formula & case & functional & remark & C_Q(¹⁷O) [MHz] \\
\hline
In-Ga-Zn oxide (amorphous, 2:3:1 metal atomic ratio) & O atom (bonded to 1 In and 2 Ga; 3.22 Å from the defect) at an O vacancy (charge 0; the missing O was bonded to 1 In and 2 Ga; nearest metals Ga at 1.6 Å, In at 1.7 Å, Ga at 2.2 Å, Zn at 2.9 Å and In at 3.1 Å) & LAK on r2SCAN geometries & such values missed their lab check; a learned potential made the glass & 4.73 \\